Computed values

Crystal, System, Theory, Remark, Result
gaseous RuH2(PF3)3, name: dihydridotris(trifluorophosphine)ruthenium, binary-encounter-Bethe (BEB) theory on G0W0 levels//ωB97X-D3(BJ), not checked against measurements, total electron-impact ionization cross section at 70 eV 23.2 Å²; total electron-impact ionization cross section at 100 eV 24.2 Å²; total electron-impact ionization cross section at 200 eV 21.4 Å²; total electron-impact ionization cross section at 500 eV 13.8 Å²; total electron-impact ionization cross section at 1000 eV 8.66 Å²
Rh(acac)(CO)2 on the Rh(111) surface with a preadsorbed Zn coverage of 15.9 nm⁻², "1.57 nm² cell, acac: acetylacetonate", RPBE//rev-vdW-DF2, the same calculation in rev-vdW-DF2 missed its lab check on clean surfaces, adsorption energy ΔE_ads (exothermic negative) 0.46 eV
the reaction SiH3I* → SiH2I* + H* on Ni/Si-terminated NiSi(010) (axes b < a < c), -, harmonic transition-state theory on rev-vdW-DF2, this method missed its lab check on barriers; it probably has a faster way to split, "log₁₀ of the forward rate constant kf (s⁻¹) at 200 °C 12.8; log₁₀ of the forward rate constant kf (s⁻¹) at 300 °C 12.9; log₁₀ of the forward rate constant kf (s⁻¹) at 400 °C 12.9; log10 of the reverse rate constant in s⁻¹ at 300 °C, per site at unit coverages 8.4; common logarithm of the reaction probability per molecule striking the surface from the gas at 300 °C 0.0"
Si0.5Ge0.5(100)-(2×1) with the dangling bond of every dimer atom saturated by one Cl, "C atom (in C4H10Al; bonded to 3 H and C; one of 2 alike) of reacted AlEt3 (split into C4H10AlCl (with Cl from the slab, with no bond to the surface) and C2H5 (on Si)), surface concentration Γ = 0.82 nm⁻²", HSE06 ΔSCF on r2SCAN+rVV10 geometries, not checked against measurements; one random arrangement of the alloy; other products may be lower, C 1s XPS chemical shift vs. C bonded to 3 H and one C in gaseous triethylaluminium -1.18 eV
"clean (2×1)-reconstructed Si0.75Ge0.25(001) under −1.0% epitaxial strain, matched to Si", "reaction Se (adatom) + Si (top layer) → Se (top layer) + Si (adatom) (an adatom's exchange into the top layer), surface cell area 2.36 nm²", transition-state theory on rev-vdW-DF2//r2SCAN+rVV10, not checked against measurements; a bare dimer is flat rather than buckled in some state; one random arrangement of the alloy; this method's largest rise lies between other states, log10 of the rate constant in s⁻¹ at 400 °C 2.8; log10 of the rate constant in s⁻¹ at 600 °C 5.1; log10 of the rate constant in s⁻¹ at 800 °C 6.6; log10 of the rate constant in s⁻¹ at 1000 °C 7.6
"freestanding HfO2 membrane with (-111) faces and 6 cation layers, derived from the monoclinic P21/c polymorph", "with 2 H2O taken up on each face, doped with 1 Al for Hf and 1 interstitial H per 44 Å² cell, dopants in the outermost cation layer", r2SCAN on r2SCAN+rVV10 geometries, not checked against measurements, "E_sol (from α-Al2O3 and H2O, releasing m-HfO2) 0.260 eV per Al"
wurtzite ZnO containing 50 at.% calcium relative to total cations, "relaxed lattice parameters and positions (zero stress), one Zn24Ca24O48 SQS, no configurational averaging", DFT (LDA), the same calculation in r2SCAN+rVV10 missed its lab check, "ordinary component of the high-frequency dielectric tensor, E ⊥ c 3.94; ε∞,∥ 3.97"
"hydroxylated wurtzite ZnO(10-10), with 3.0 terminal OH, 3.0 bridging OH and 3.0 H2O per nm²", "C atom (in C5H7O2; bonded to H and 2 C) of reacted acetylacetone (enol) (split into C5H7O2 (on Zn) and H (on O)), coverage 0.75 per nm²", r2SCAN+rVV10, other products may be lower, d(C–H) 1.08 Å; smallest bond length d(C–C) 1.40 Å; C-C bond length (max) 1.41 Å; vertical distance above the highest heavy atom of the adsorbate-free surface 1.9 Å